First-principles data

Rh3Pb2S2 (space group R-3m), -2% biaxial strain in the (0001) plane
functional: PBEsol
density of states within about 0.2 eV of the Fermi level: 0.475 states/eV per atom
energy relative to the unstrained cell: 10.34 meV/atom
mean in-plane stress, positive in tension: -4.685 GPa